Simulation summary

formula	symmetry	functional	ΔEf [eV atom⁻¹]
ZnGa14Al	P4/mmm	r²SCAN	0.13
PdZrSe2	P2_1/c	r2SCAN+rVV10	-1.06
Ti2Cr3Fe	R-3m	r²SCAN	0.06
Ba2RhZn	R3m	r2SCAN+rVV10	-0.32
LaRh2In4	Pnma	r²SCAN	-0.60
Rb2Yb2SbAs	P4mm	r2SCAN+rVV10	-0.95
Na2Sr2USe6	C2/m	r2SCAN+rVV10	-1.61
RbCuPuCl5	C2/c	r2SCAN+U	-1.92
CuHF3	P2_1/c	r2SCAN+U	-1.77
Ca3Rh2Ga4	C2/m	r²SCAN	-0.66
Hf3Rh4Ag	R-3m	r²SCAN	-0.81
TiCoSi	P-62m	r²SCAN	-0.74